First-principles data

ScAlO3 (space group P21/m), (010) surface, 8.1 Å film by hybrid DFT (HSE06) → calculated band gap 4.9 eV
YTaN2(10-10) surface (space group R-3m), 3.7 Å thick layer by hybrid DFT (HSE06) → calculated band gap 0.0 eV